Calculated properties

We ran HSE06 on orthorhombic ReNi5 (Cmmm, #65) and found that its near-Fermi-level density of states (DOS, window half-width ≈ 0.2 eV) is 0.490 states/eV per atom.
We ran r2SCAN+SOC on PdAuSb2 (P-3m1) and found that its near-Fermi-level density of states (DOS, window half-width ≈ 0.2 eV) is 0.389 states/eV per atom and its ⟨vF⟩ is 7.465 10⁵ m/s.
We ran LDA on rock-salt TiC (Fm-3m) (+0.75% uniaxial strain along [001]) and found that its near-Fermi-level density of states (DOS, window half-width ≈ 0.2 eV) is 0.145 states/eV per atom, its strain energy is 0.893 meV atom⁻¹ and its uniaxial normal stress (compression negative) is 3.914 GPa.
When orthorhombic Tl2Au2Se3S (Amm2, #38) is calculated with AM05, the near-Fermi-level density of states (DOS, window half-width ≈ 0.2 eV) is 0.082 states/eV per atom.
We ran r2SCAN+D3(BJ) on trigonal MoVS2Se2 (P3m1, #156) and found that its near-Fermi-level density of states (DOS, window half-width ≈ 0.2 eV) is 0.135 states/eV per atom, its spin polarization ratio near the Fermi energy is -62.22 % and its max. atomic spin moment ms is 0.990 μ_B.
We ran r2SCAN on orthorhombic Nb4Cu (Fmmm, #69) and found that its near-Fermi-level density of states (DOS, window half-width ≈ 0.2 eV) is 0.867 states/eV per atom.
We ran r2SCAN+rVV10 on hexagonal Pt (P63/mmc, #194) and found that its near-Fermi-level density of states (DOS, window half-width ≈ 0.2 eV) is 1.617 states/eV per atom and its ⟨vF⟩ is 3.645 10⁵ m/s.
When orthorhombic Ag4Hg (Immm, #71) is calculated with BEEF-vdW, the near-Fermi-level density of states (DOS, window half-width ≈ 0.2 eV) is 0.294 states/eV per atom.
We ran r2SCAN on tetragonal Mo2IrRh (I4/mmm, #139) and found that its near-Fermi-level density of states (DOS, window half-width ≈ 0.2 eV) is 0.483 states/eV per atom, its ⟨vF⟩ is 7.446 10⁵ m/s, its direction-averaged ωp is 7.412 eV, its unscreened plasma energy in the basal plane is 7.657 eV, its intraband plasma energy for polarisation parallel to the c axis is 6.896 eV and its orientation-averaged ρλ product is 7.545 10⁻¹⁶ Ω m².
We ran HSE06 on HfZrTi2As2 (I4mm) and found that its near-Fermi-level density of states (DOS, window half-width ≈ 0.2 eV) is 0.362 states/eV per atom, its isotropic shear modulus μ (Hill approximation) is 80.38 GPa, its isotropic Young's modulus in the Voigt–Reuss–Hill (VRH) scheme is 204.9 GPa, its C11 is 227.8 GPa, its C12 is 133.8 GPa and its C13 is 89.24 GPa.
When ThSi2-type YSi2 (I41/amd, #141) (-1.5% strain applied along the [100] axis) is calculated with LDA, the near-Fermi-level density of states (DOS, window half-width ≈ 0.2 eV) is 0.418 states/eV per atom.
When TiOsTl2 (F-43m) is calculated with BEEF-vdW, the near-Fermi-level density of states (DOS, window half-width ≈ 0.2 eV) is 0.872 states/eV per atom and the ⟨vF⟩ is 2.835 10⁵ m/s.
We ran PBEsol on B19 MoIr (-3% strain applied along the [001] axis) and found that its near-Fermi-level density of states (DOS, window half-width ≈ 0.2 eV) is 0.637 states/eV per atom, its ⟨vF⟩ is 6.040 10⁵ m/s and its uniaxial normal stress (compression negative) is -16.98 GPa.
We ran PBEsol+SOC on tetragonal Ta3RhPt2 (P4/mmm, #123) and found that its near-Fermi-level density of states (DOS, window half-width ≈ 0.2 eV) is 0.643 states/eV per atom.
When tetragonal CaMg2Al2 (I4/mmm, #139) is calculated with HSE12s, the near-Fermi-level density of states (DOS, window half-width ≈ 0.2 eV) is 0.382 states/eV per atom.
When monoclinic NiCu5 (P2/m, #10) is calculated with r2SCAN+rVV10, the near-Fermi-level density of states (DOS, window half-width ≈ 0.2 eV) is 0.410 states/eV per atom.
When GaBiS2 (P2/c) is calculated with MS-B86bl, the near-Fermi-level density of states (DOS, window half-width ≈ 0.2 eV) is 0.119 states/eV per atom.
We ran MGGAC on orthorhombic RuB2 and found that its near-Fermi-level density of states (DOS, window half-width ≈ 0.2 eV) is 0.176 states/eV per atom.
We ran HSE06 on C16 Zr2Ni (I4/mcm, #140) (+1.5% strain applied along the [110] axis) and found that its near-Fermi-level density of states (DOS, window half-width ≈ 0.2 eV) is 0.651 states/eV per atom, its strain energy is 0.370 meV atom⁻¹ and its uniaxial normal stress (compression negative) is 0.290 GPa.
We ran LDA on tetragonal Sc2ZrIn (P4/mmm, #123) ((001)-plane biaxial strain: -1%) and found that its near-Fermi-level density of states (DOS, window half-width ≈ 0.2 eV) is 0.987 states/eV per atom, its ⟨vF⟩ is 2.625 10⁵ m/s, its strain energy is 1.033 meV atom⁻¹ and its average in-plane stress (σxx + σyy)/2 (tensile > 0) is -0.664 GPa.
When tetragonal YFe2Ga2C (P4/mmm, #123) is calculated with WC, the near-Fermi-level density of states (DOS, window half-width ≈ 0.2 eV) is 0.606 states/eV per atom.
We ran PBEsol+U on tetragonal ZnCdO2 (P4/mmm, #123) (+2.4% strain applied along the [001] axis) and found that its near-Fermi-level density of states (DOS, window half-width ≈ 0.2 eV) is 0.076 states/eV per atom, its strain energy is 2.749 meV atom⁻¹ and its uniaxial normal stress (compression negative) is 3.280 GPa.
When orthorhombic BaZn2Ge2 (Fmmm, #69) is calculated with HSE06, the near-Fermi-level density of states (DOS, window half-width ≈ 0.2 eV) is 0.163 states/eV per atom.
When orthorhombic TaRu5 (Cmmm, #65) (lattice parameters set to TaNi5 values) is calculated with r2SCAN+rVV10, the near-Fermi-level density of states (DOS, window half-width ≈ 0.2 eV) is 0.724 states/eV per atom.
We ran r2SCAN+rVV10 on rhombohedral Ga5PAsSb3 (R3m, #160) (lattice parameters set to Al5PAsSb3 values) and found that its near-Fermi-level density of states (DOS, window half-width ≈ 0.2 eV) is 0.026 states/eV per atom.
We ran mBEEF on cubic ZrNb (Pm-3m, #221) and found that its near-Fermi-level density of states (DOS, window half-width ≈ 0.2 eV) is 1.870 states/eV per atom and its ⟨vF⟩ is 4.302 10⁵ m/s.
We ran r2SCAN+rVV10 on rhombohedral Ti2GaN (R-3m, #166) (strained +2.25% in shear between [1-100] and [0001]) and found that its near-Fermi-level density of states (DOS, window half-width ≈ 0.2 eV) is 0.399 states/eV per atom, its ⟨vF⟩ is 3.604 10⁵ m/s, its strain energy is 2.182 meV atom⁻¹ and its tangential stress is 2.470 GPa.
We ran optB88-vdW on tetragonal Si5C3Ge2 (I-4m2, #119) ((001)-plane biaxial strain: -0.8%) and found that its near-Fermi-level density of states (DOS, window half-width ≈ 0.2 eV) is 0.182 states/eV per atom.
When BaPt3O6 (Cmmm) is calculated with WC, the near-Fermi-level density of states (DOS, window half-width ≈ 0.2 eV) is 0.291 states/eV per atom.
We ran PBEsol on monoclinic Ti2V3C4 (C2/m, #12) (under 12 GPa) and found that its near-Fermi-level density of states (DOS, window half-width ≈ 0.2 eV) is 0.396 states/eV per atom.
We ran PBEsol on BaAu2Ga2 (I4/mmm) and found that its near-Fermi-level density of states (DOS, window half-width ≈ 0.2 eV) is 0.570 states/eV per atom.
We ran HSE06 on tetragonal BeCdGe2Bi4 (I-4, #82) (lattice parameters set to BeCdSn2Bi4 values) and found that its near-Fermi-level density of states (DOS, window half-width ≈ 0.2 eV) is 0.065 states/eV per atom.